First-principles data

- double perovskite barium indium tantalate, temperature: 300: Boltzmann equation in the hybrid HSE06 κl,avg (HSE06, T = 300 K) 5.8 W m-1 K-1, lattice thermal conductivity along the least conductive direction at 300 K (BTE, HSE06) 5.80 W m-1 K-1, max-to-min anisotropy ratio of the phonon thermal conductivity at 300 K from HSE06 BTE calculations 1.00, average fractional linewidth Γ/ω at T = 300 K from the HSE06 phonon BTE 2.19 %, relative coherence contribution to the lattice thermal conductivity at 300 K (BTE, HSE06) 6.53 %
- Ga2Al3Ge10P5 in Pmm2, temperature: 300: Boltzmann equation in the hybrid HSE06 κl,avg (HSE06, T = 300 K) 25.9 W m-1 K-1, lattice thermal conductivity along the least conductive direction at 300 K (BTE, HSE06) 17.52 W m-1 K-1, max-to-min anisotropy ratio of the phonon thermal conductivity at 300 K from HSE06 BTE calculations 1.99, average fractional linewidth Γ/ω at T = 300 K from the HSE06 phonon BTE 0.44 %, relative coherence contribution to the lattice thermal conductivity at 300 K (BTE, HSE06) 0.68 %
- KNiO2 in P-1, temperature: 300: Boltzmann equation in the hybrid HSE06 (remark: without scattering by spins) κl,avg (HSE06, T = 300 K) 4.97 W m-1 K-1, lattice thermal conductivity along the least conductive direction at 300 K (BTE, HSE06) 1.53 W m-1 K-1, max-to-min anisotropy ratio of the phonon thermal conductivity at 300 K from HSE06 BTE calculations 7.07
- PtGeS in Pca21, temperature: 300: Boltzmann equation in the hybrid HSE06 κl,avg (HSE06, T = 300 K) 27.5 W m-1 K-1, lattice thermal conductivity along the least conductive direction at 300 K (BTE, HSE06) 23.35 W m-1 K-1, max-to-min anisotropy ratio of the phonon thermal conductivity at 300 K from HSE06 BTE calculations 1.34, average fractional linewidth Γ/ω at T = 300 K from the HSE06 phonon BTE 0.25 %, relative coherence contribution to the lattice thermal conductivity at 300 K (BTE, HSE06) 0.18 %
- magnesium silicofluoride (MgSiF6) in P312, temperature: 300: Boltzmann equation in the hybrid HSE06 κl,avg (HSE06, T = 300 K) 8.9 W m-1 K-1, lattice thermal conductivity along the least conductive direction at 300 K (BTE, HSE06) 7.96 W m-1 K-1, max-to-min anisotropy ratio of the phonon thermal conductivity at 300 K from HSE06 BTE calculations 1.35, average fractional linewidth Γ/ω at T = 300 K from the HSE06 phonon BTE 1.55 %, relative coherence contribution to the lattice thermal conductivity at 300 K (BTE, HSE06) 3.21 %
- GaBP2 in I-42d, temperature: 300: Boltzmann equation in the hybrid HSE06 κl,avg (HSE06, T = 300 K) 75.0 W m-1 K-1, lattice thermal conductivity along the least conductive direction at 300 K (BTE, HSE06) 69.12 W m-1 K-1, max-to-min anisotropy ratio of the phonon thermal conductivity at 300 K from HSE06 BTE calculations 1.12, average fractional linewidth Γ/ω at T = 300 K from the HSE06 phonon BTE 0.30 %, relative coherence contribution to the lattice thermal conductivity at 300 K (BTE, HSE06) 0.00 %
- Cu2Pt2O3 in I41/amd, temperature: 300: Boltzmann equation in the hybrid HSE06 κl,avg (HSE06, T = 300 K) 30.7 W m-1 K-1, lattice thermal conductivity along the least conductive direction at 300 K (BTE, HSE06) 27.44 W m-1 K-1, max-to-min anisotropy ratio of the phonon thermal conductivity at 300 K from HSE06 BTE calculations 1.18, average fractional linewidth Γ/ω at T = 300 K from the HSE06 phonon BTE 0.45 %, relative coherence contribution to the lattice thermal conductivity at 300 K (BTE, HSE06) 1.09 %
- SnGeSi2 in I-42d, temperature: 300: Boltzmann equation in the hybrid HSE06 κl,avg (HSE06, T = 300 K) 57.0 W m-1 K-1, lattice thermal conductivity along the least conductive direction at 300 K (BTE, HSE06) 52.84 W m-1 K-1, max-to-min anisotropy ratio of the phonon thermal conductivity at 300 K from HSE06 BTE calculations 1.12, average fractional linewidth Γ/ω at T = 300 K from the HSE06 phonon BTE 0.18 %, relative coherence contribution to the lattice thermal conductivity at 300 K (BTE, HSE06) 0.36 %
- Cs2HfO3 in Cmcm, temperature: 300: Boltzmann equation in the hybrid HSE06 κl,avg (HSE06, T = 300 K) 1.16 W m-1 K-1, lattice thermal conductivity along the least conductive direction at 300 K (BTE, HSE06) 0.54 W m-1 K-1, max-to-min anisotropy ratio of the phonon thermal conductivity at 300 K from HSE06 BTE calculations 4.04, average fractional linewidth Γ/ω at T = 300 K from the HSE06 phonon BTE 6.70 %, relative coherence contribution to the lattice thermal conductivity at 300 K (BTE, HSE06) 18.00 %
- CuAlSi2As4 in Pc, temperature: 300: Boltzmann equation in the hybrid HSE06 κl,avg (HSE06, T = 300 K) 22.6 W m-1 K-1, lattice thermal conductivity along the least conductive direction at 300 K (BTE, HSE06) 21.95 W m-1 K-1, max-to-min anisotropy ratio of the phonon thermal conductivity at 300 K from HSE06 BTE calculations 1.05, average fractional linewidth Γ/ω at T = 300 K from the HSE06 phonon BTE 0.57 %, relative coherence contribution to the lattice thermal conductivity at 300 K (BTE, HSE06) 0.51 %
- NaNbO2 in R3m, temperature: 300: Boltzmann equation in the hybrid HSE06 κl,avg (HSE06, T = 300 K) 28.2 W m-1 K-1, lattice thermal conductivity along the least conductive direction at 300 K (BTE, HSE06) 7.92 W m-1 K-1, max-to-min anisotropy ratio of the phonon thermal conductivity at 300 K from HSE06 BTE calculations 4.85, average fractional linewidth Γ/ω at T = 300 K from the HSE06 phonon BTE 0.89 %, relative coherence contribution to the lattice thermal conductivity at 300 K (BTE, HSE06) 0.35 %
- Li2YScC2 in R3m, temperature: 300: Boltzmann equation in the hybrid HSE06 κl,avg (HSE06, T = 300 K) 18.0 W m-1 K-1, lattice thermal conductivity along the least conductive direction at 300 K (BTE, HSE06) 16.59 W m-1 K-1, max-to-min anisotropy ratio of the phonon thermal conductivity at 300 K from HSE06 BTE calculations 1.13, average fractional linewidth Γ/ω at T = 300 K from the HSE06 phonon BTE 1.16 %, relative coherence contribution to the lattice thermal conductivity at 300 K (BTE, HSE06) 1.44 %
- hexagonal Y2O2S in P-3m1, temperature: 300: Boltzmann equation in the hybrid HSE06 κl,avg (HSE06, T = 300 K) 15.0 W m-1 K-1, lattice thermal conductivity along the least conductive direction at 300 K (BTE, HSE06) 11.61 W m-1 K-1, max-to-min anisotropy ratio of the phonon thermal conductivity at 300 K from HSE06 BTE calculations 1.44, average fractional linewidth Γ/ω at T = 300 K from the HSE06 phonon BTE 1.13 %, relative coherence contribution to the lattice thermal conductivity at 300 K (BTE, HSE06) 0.87 %
- Al2Ti2SiO9 in C2/c, temperature: 300: Boltzmann equation in the hybrid HSE06 κl,avg (HSE06, T = 300 K) 3.5 W m-1 K-1, lattice thermal conductivity along the least conductive direction at 300 K (BTE, HSE06) 2.87 W m-1 K-1, max-to-min anisotropy ratio of the phonon thermal conductivity at 300 K from HSE06 BTE calculations 1.43, average fractional linewidth Γ/ω at T = 300 K from the HSE06 phonon BTE 4.57 %, relative coherence contribution to the lattice thermal conductivity at 300 K (BTE, HSE06) 33.31 %
- NbSbO5 in Cc, temperature: 300: Boltzmann equation in the hybrid HSE06 κl,avg (HSE06, T = 300 K) 13.5 W m-1 K-1, lattice thermal conductivity along the least conductive direction at 300 K (BTE, HSE06) 8.82 W m-1 K-1, max-to-min anisotropy ratio of the phonon thermal conductivity at 300 K from HSE06 BTE calculations 1.98, average fractional linewidth Γ/ω at T = 300 K from the HSE06 phonon BTE 1.30 %, relative coherence contribution to the lattice thermal conductivity at 300 K (BTE, HSE06) 3.00 %
- CsRbHfO3 in P21/m, temperature: 300: Boltzmann equation in the hybrid HSE06 κl,avg (HSE06, T = 300 K) 1.21 W m-1 K-1, lattice thermal conductivity along the least conductive direction at 300 K (BTE, HSE06) 0.67 W m-1 K-1, max-to-min anisotropy ratio of the phonon thermal conductivity at 300 K from HSE06 BTE calculations 3.20, average fractional linewidth Γ/ω at T = 300 K from the HSE06 phonon BTE 4.70 %, relative coherence contribution to the lattice thermal conductivity at 300 K (BTE, HSE06) 17.00 %
- ScAlTeO6 in P42nm, temperature: 300: Boltzmann equation in the hybrid HSE06 κl,avg (HSE06, T = 300 K) 16.6 W m-1 K-1, lattice thermal conductivity along the least conductive direction at 300 K (BTE, HSE06) 16.13 W m-1 K-1, max-to-min anisotropy ratio of the phonon thermal conductivity at 300 K from HSE06 BTE calculations 1.10, average fractional linewidth Γ/ω at T = 300 K from the HSE06 phonon BTE 1.06 %, relative coherence contribution to the lattice thermal conductivity at 300 K (BTE, HSE06) 2.62 %
- Mg4VO5 in P-3m1, temperature: 300: Boltzmann equation in the hybrid HSE06 (remark: without scattering by spins) κl,avg (HSE06, T = 300 K) 22.2 W m-1 K-1, lattice thermal conductivity along the least conductive direction at 300 K (BTE, HSE06) 17.18 W m-1 K-1, max-to-min anisotropy ratio of the phonon thermal conductivity at 300 K from HSE06 BTE calculations 1.44
- LiLa2VO6 in P-1, temperature: 300: Boltzmann equation in the hybrid HSE06 κl,avg (HSE06, T = 300 K) 3.58 W m-1 K-1, lattice thermal conductivity along the least conductive direction at 300 K (BTE, HSE06) 2.02 W m-1 K-1, max-to-min anisotropy ratio of the phonon thermal conductivity at 300 K from HSE06 BTE calculations 2.30, mean fractional phonon linewidth ⟨Γ/ω⟩ at T = 300 K from HSE06 2.3 %, relative coherence contribution to the lattice thermal conductivity at 300 K (BTE, HSE06) 13.00 %
- Fr2Si4O9 in P-1, temperature: 300: Boltzmann equation in the hybrid HSE06 κl,avg (HSE06, T = 300 K) 1.29 W m-1 K-1, lattice thermal conductivity along the least conductive direction at 300 K (BTE, HSE06) 0.49 W m-1 K-1, max-to-min anisotropy ratio of the phonon thermal conductivity at 300 K from HSE06 BTE calculations 4.30, average fractional linewidth Γ/ω at T = 300 K from the HSE06 phonon BTE 6.74 %, relative coherence contribution to the lattice thermal conductivity at 300 K (BTE, HSE06) 33.76 %
- ReAl2Si in P42/mnm, temperature: 300: Boltzmann equation in the hybrid HSE06 κl,avg (HSE06, T = 300 K) 14.4 W m-1 K-1, lattice thermal conductivity along the least conductive direction at 300 K (BTE, HSE06) 12.32 W m-1 K-1, max-to-min anisotropy ratio of the phonon thermal conductivity at 300 K from HSE06 BTE calculations 1.25, average fractional linewidth Γ/ω at T = 300 K from the HSE06 phonon BTE 0.74 %, relative coherence contribution to the lattice thermal conductivity at 300 K (BTE, HSE06) 1.51 %
- CaCo2O4 in P21/m, temperature: 300: Boltzmann equation in the hybrid HSE06 κl,avg (HSE06, T = 300 K) 31.7 W m-1 K-1, lattice thermal conductivity along the least conductive direction at 300 K (BTE, HSE06) 15.64 W m-1 K-1, max-to-min anisotropy ratio of the phonon thermal conductivity at 300 K from HSE06 BTE calculations 2.66, average fractional linewidth Γ/ω at T = 300 K from the HSE06 phonon BTE 0.50 %, relative coherence contribution to the lattice thermal conductivity at 300 K (BTE, HSE06) 1.00 %
- chalcopyrite magnesium germanium diarsenide, temperature: 300: Boltzmann equation in the hybrid HSE06 κl,avg (HSE06, T = 300 K) 15.7 W m-1 K-1, lattice thermal conductivity along the least conductive direction at 300 K (BTE, HSE06) 15.00 W m-1 K-1, max-to-min anisotropy ratio of the phonon thermal conductivity at 300 K from HSE06 BTE calculations 1.14, average fractional linewidth Γ/ω at T = 300 K from the HSE06 phonon BTE 0.61 %, relative coherence contribution to the lattice thermal conductivity at 300 K (BTE, HSE06) 1.02 %
- YHf3N5 in Cmcm, temperature: 300: Boltzmann equation in the hybrid HSE06 κl,avg (HSE06, T = 300 K) 14.35 W m-1 K-1, lattice thermal conductivity along the least conductive direction at 300 K (BTE, HSE06) 7.83 W m-1 K-1, max-to-min anisotropy ratio of the phonon thermal conductivity at 300 K from HSE06 BTE calculations 2.84, mean fractional phonon linewidth ⟨Γ/ω⟩ at T = 300 K from HSE06 1.3 %, relative coherence contribution to the lattice thermal conductivity at 300 K (BTE, HSE06) 2.73 %